DFT results

[r2SCAN meta-GGA] Ca6La6ScGa6Al6Hf6SbO48 (11-20) surface (R-3): surface energy σ = 1.5 J/m^2
[r2SCAN meta-GGA] Ca2MgZn4ON4 (0 0 1) surface (P21/m): surface energy σ = 0.8 J/m^2
[r2SCAN+U] Pb5Ti5O14 (0 1 0) surface (P1) (remark: may be polar): surface energy σ = 0.7 J/m^2
[r2SCAN+rVV10] LaInBiSb (C2/m), (100) surface: surface energy σ = 0.9 J/m^2
[r2SCAN+rVV10] BaBe8As2P4 (0 0 1) surface (I-4m2): surface energy σ = 0.8 J/m^2
[r2SCAN+U] Mn4B6O13 (3 2 1) surface (I-43m) (remark: may be polar): surface energy σ = 1.3 J/m^2
[r2SCAN meta-GGA] Rb6PdGe4Cl24 (0 0 1) surface (C2/m), terminated at a different atomic plane: surface energy σ = 0.0 J/m^2
[r2SCAN meta-GGA] Nd2CoGe2 (C2/m), (20-1) surface: surface energy σ = 0.7 J/m^2
[r2SCAN meta-GGA] Be2SeS (1 1 0) surface (I-42d): surface energy σ = 0.6 J/m^2
[r2SCAN meta-GGA] K2WO3(TeO3) (P213), (2 1 0)-oriented surface: surface energy σ = 0.5 J/m^2
[r2SCAN+rVV10] KLiZnSbP (2 0 1) surface (P4/nmm) (remark: perhaps lowered by a distortion): surface energy σ = 0.5 J/m^2
[r2SCAN meta-GGA] YBiAl2O6 (01-15) surface (R3): surface energy σ = 1.4 J/m^2
[r2SCAN meta-GGA] SmAcBe2O5 (0 1 0) surface (C2): surface energy σ = 1.3 J/m^2
[r2SCAN+rVV10] Na6LiSc14As7S14 (P-3), (11-22) surface: surface energy σ = 0.9 J/m^2
[r2SCAN+rVV10] Ba4ZnGaN4 (1 0 0) surface (P-1): surface energy σ = 0.7 J/m^2
[r2SCAN meta-GGA] Be2TeSe (2 1 0) surface (Pna21): surface energy σ = 0.4 J/m^2
[r2SCAN+rVV10] ScSbS3 (0001) surface (R3m) (remark: may be polar): surface energy σ = 0.2 J/m^2
[r2SCAN+rVV10] CsGe2Br5 (P1), (110) surface: surface energy σ = 0.2 J/m^2
[r2SCAN meta-GGA] ScCo4Cd (2 1 1) surface (F-43m): surface energy σ = 2.0 J/m^2
[r2SCAN meta-GGA] Gd2Ni2O7 (3 1 1) surface (Fd-3m) (remark: may be polar): surface energy σ = 1.6 J/m^2
[DFT (PBEsol)] Be2Ga2O5 (Ima2), (211) surface: surface energy σ = 1.0 J/m^2
[r2SCAN+U] Ni2In2O7 (1 1 1) surface (Fd-3m), spin-paired calculation (remark: may be polar): surface energy σ = 1.6 J/m^2
[r2SCAN+rVV10] wurtzite aluminum antimonide (11-20) surface: surface energy σ = 0.7 J/m^2
[r2SCAN meta-GGA] gamma-molybdenum monocarbide (20-21) surface: surface energy σ = 3.4 J/m^2